Calculated properties

crystal  space group  method  contraction due to the RPA correction [%]
AgGaI4  I-4, #82  derived from r2SCAN and from the RPA on the volume (on r2SCAN's orbitals)  7.1